Simulation summary

- tetragonal InAlP2 (space group P-4m2, #115), with the lattice vectors of GaAlP2: LDA harmonic mean of the directional hole effective masses 0.274 m0
- trigonal YAlN2 (space group P3m1, #156), +2% equibiaxial strain in (0001), other strain components zero: rSCAN (remark: doubtful) harmonic mean of the directional hole effective masses 3.036 m0
- tetragonal Al4As3Sb (space group I-42m, #121): LDA harmonic mean of the directional hole effective masses 0.215 m0
- cristobalite-like germanium diselenide (space group I-42d, #122): PBEsol harmonic mean of the directional hole effective masses 0.382 m0
- orthorhombic InGaBN3 (space group Imm2, #44): PBEsol harmonic mean of the directional hole effective masses 0.352 m0, Hill shear modulus 101.1 GPa, E_VRH 260.6 GPa, Hill-averaged Poisson ratio 0.289, Vickers hardness H_V from an empirical formula 15.26 GPa
- B1 calcium oxide, biaxially strained by +3.6% in the (001) plane: PBEsol harmonic mean of the directional hole effective masses 0.836 m0, energy relative to the unstrained structure 23.65 meV per atom, mean biaxial stress (tension positive) 7.298 GPa
- cubic HfNiGe (space group F-43m, #216): PBEsol+SOC harmonic mean of the directional hole effective masses 0.548 m0
- elpasolite cesium silver antimony chloride, under 2 GPa: MS2 harmonic mean of the directional hole effective masses 0.360 m0
- B1 calcium sulfide, -2% axial strain in the [001] direction: PBEsol+D3 harmonic mean of the directional hole effective masses 0.452 m0
- diamond (carbon), biaxially strained by -1% in the (001) plane: LDA harmonic mean of the directional hole effective masses 0.339 m0, energy relative to the unstrained structure 4.460 meV per atom, mean biaxial stress (tension positive) -12.53 GPa [experimental value: unstrained C (diamond, Fd-3m): hole mass = 0.75 m_e (298 K)]
- 2H-SnS2 (space group P-3m1), -1% biaxial strain in the (0001) plane: LDA (VWN) harmonic mean of the directional hole effective masses 0.878 m0
- B3P2Sb (space group I-4m2): PBE harmonic mean of the directional hole effective masses 0.260 m0